According to DD-RSH-CAM, S substituting for O (S_O) in Si2ON2 (disilicon dinitride oxide) [Cmc21] has a distance from the S atom to its nearest neighbour, Si (charge -2) of 2.20 Å and a displacement of the S atom from the lattice site (charge -2) of 1.74 Å.

At the DD-RSH-CAM level, S substituting for N (S_N) in alpha-trisilicon tetranitride (Wyckoff position 6c, coordinated by 3 Si at an average distance of 1.73 Å) shows a distance from the S atom to its nearest neighbour, Si (charge +1) of 2.09 Å, a displacement of the S atom from the lattice site (charge +1) of 0.48 Å, a distance from the S atom to its nearest neighbour, Si (charge -1) of 2.07 Å, a displacement of the S atom from the lattice site (charge -1) of 0.36 Å, a distance from the S atom to its nearest neighbour, Si (charge -3) of 2.22 Å and a displacement of the S atom from the lattice site (charge -3) of 1.93 Å.